[BEEF-vdW] HfZr3SnO10 (R3m) (remark: doubtful: it includes the strain energy of another functional's geometry): enthalpy of formation = -3.02 eV atom⁻¹
[rVV10] As2TeSeBr2 (P1): enthalpy of formation = -0.31 eV atom⁻¹
[SevenNet-0+D3(BJ) (machine-learned potential)] barium lead iodide BaPbI (R-3m): enthalpy of formation = -1.27 eV atom⁻¹
[RPA@r²SCAN] Ca2SeF2 (P-3m1): enthalpy of formation = -3.36 eV atom⁻¹
[MACE-MPA-0 (machine-learned potential)] gadolinium platinum silicide GdPtSi (I41md): enthalpy of formation = -1.16 eV atom⁻¹
[DFT (PBEsol)] intermetallic Nb5Ag3 (Cmm2): enthalpy of formation = 0.09 eV atom⁻¹
[rVV10] intermetallic NbMo4PtAl2 (Pm): enthalpy of formation = -0.22 eV atom⁻¹
[DFT (r2SCAN)] calcium nickel palladium oxide Ca2NiPdO6 (R-3), R-3 order with 0% unlike pairs: enthalpy of formation = -1.73 eV atom⁻¹
[DFT (r2SCAN)] copper telluride Cu3Te2 (Cmcm): enthalpy of formation = 0.03 eV atom⁻¹
[DFT (PBEsol)] PbCd4S3Se2 (I4mm): enthalpy of formation = -0.47 eV atom⁻¹
[DFT (LDA)] HfTi3C4 (Pmmm) (remark: doubtful: it includes the strain energy of another functional's geometry): enthalpy of formation = -0.06 eV atom⁻¹
[rev-vdW-DF2] beta-V2O5 (P21/m): enthalpy of formation = -2.44 eV atom⁻¹ [observed: V2O5 (Pmmn): formation enthalpy -1550 kJ/mol]